{"formula": "TlAgCoCl₄ (thallium silver cobalt chloride)", "sg": "I4̄", "xc": "r2SCAN+U+rVV10", "energy above the hull (EAH) [meV atom⁻¹]": 94, "mass density [g/cc]": 4.24, "ΔEf with SOC [eV atom⁻¹]": -0.853}